Calculated properties

According to r2SCAN, a Cu dopant on a Pd site (site 2 of 3) in Ag1 La2 Pd4 Si3 [P-4m2, #115] (1 out of 16) has a substitutional energy of 1.0 eV. At the mBEEF level, a Fe dopant on a Rh site in skutterudite rhodium triarsenide (1 out of 8) (remark: doubtful: it includes the strain energy of another functional's geometry) shows a substitutional energy of 1.4 eV. According to r2SCAN, a Co dopant on a Ga site in Ag1 Ga1 Se4 Zn2 [Pm, #6] (1 out of 4) has a substitutional energy of 1.1 eV. At the HSE06 level, a Ga dopant on a Sb site in permingeatite (Cu3SbSe4) (1 out of 4) shows a substitutional energy of -0.6 eV. At the BEEF-vdW level, a Ta dopant on a Ca site (11-fold site) in Ca2 Cu1 Ge2 [C2/m, #12] (1 out of 12) (remark: doubtful: it includes the strain energy of another functional's geometry) shows a substitutional energy of 2.5 eV. According to PBEsol, an In dopant on a Co site in Co1 O2 Pt1 [R-3m, #166] (1 out of 7) has a substitutional energy of 0.8 eV. According to PET-OMat-S (machine-learned potential), B substituting for Ge (site 2 of 4) in SnGe5 [C2221] (1 in 20) has a substitutional energy of 0.9 eV. According to LDA, a Sb dopant on a Sn site in Ge3 Si4 Sn1 [C2, #5] (1 out of 6) (remark: doubtful) has a substitutional energy of 0.4 eV. At the r2SCAN level, an In dopant on a Ge site (next to 2 Ge, 2 Ta and 7 V) in Ge6 Ta3 V7 [P-62m, #189] (1 out of 12) shows a substitutional energy of 1.9 eV. According to PBEsol, Zn substituting for S in InS [Pnnm] (1 in 16) has a substitutional energy of 2.5 eV. At the HSE06 level, an Al dopant on a Mg site (13-fold site) in Co1 Mg6 Sn2 [P-62m, #189] (1 out of 18) (remark: doubtful: it includes the strain energy of another functional's geometry) shows a substitutional energy of 0.2 eV. At the r2SCAN+SOC level, an Y dopant on a Mg site in AlB2-type magnesium diboride (1 out of 8) shows a substitutional energy of -1.3 eV. At the optPBE-vdW level, a Sb dopant on a Si site (next to 8 Mo and 2 P) in Mo10 P1 Si5 [I422, #97] (1 out of 15) (remark: doubtful: it includes the strain energy of another functional's geometry) shows a substitutional energy of 3.2 eV. At the r2SCAN+rVV10 level, a Sc dopant on a Ta site (site 2 of 2) in Nb1 S8 Ta2 W1 [P3m1, #156] (1 out of 6) (remark: doubtful: it includes the strain energy of another functional's geometry) shows a substitutional energy of -0.4 eV. At the r2SCAN+D3(BJ) level, a Se dopant on a P site (site 1 of 2) in As1 In4 P2 Sb1 [I-4, #82] (1 out of 10) (remark: doubtful) shows a substitutional energy of -0.1 eV. At the MACE-MPA-0 (machine-learned potential) level, a Hf dopant on a Ti site in Ti1 W2 [Fd-3m, #227] (1 out of 8) shows a substitutional energy of -0.7 eV.